| Formula | Symmetry | System | Method | Remark | Result |
|---|---|---|---|---|---|
| Ti3Al (trititanium aluminide) | P63/mmc | Ag on the Al site (AgAl), 1 out of 6 | WC | doubtful: it includes the strain energy of another functional's geometry | ΔE_sub 1.46 eV |
| Cd2InNaS4 | I-42m | (100) face, film thickness 9.0 Å | HISS | - | ionization potential (IP) 6.87 eV |
| ZrAlNb2C3 | Cm | - | SOGGA11 | - | average DOS within approximately ±0.4 eV of the Fermi level 0.369 states/eV per atom |
| In3Al2Sb5 | I-4m2 | (100) surface, 9.0 Å film | rMS-RPBEl | doubtful: it includes the strain energy of another functional's geometry | surface energy 0.40 J/m2 |
| CaGe2Zn3 | C2/m | (100) face, film thickness 21.5 Å | r2SCAN+rVV10 | - | average DOS within approximately ±0.2 eV of the Fermi level 0.245 states/eV per atom |
| Cd3Zn4S3Te4 | R3m | Bi substituting for S (site 2 of 3), 1 in 9 | r²SCAN | - | ΔE_sub 2.78 eV |
| VMo3Ga2C2 | P3m1 | - | GGA-PBEsol | - | average DOS within approximately ±0.2 eV of the Fermi level 0.662 states/eV per atom; Hill shear modulus 109.9 GPa; VRH Young's modulus 278.2 GPa; elastic stiffness constant C11 313.5 GPa; elastic stiffness constant C12 93.60 GPa; elastic stiffness constant C13 166.7 GPa |
| rhombohedral bismuth iron oxide | - | Se on the Fe site (SeFe), 1 out of 8 | r²SCAN | doubtful | ΔE_sub 4.71 eV |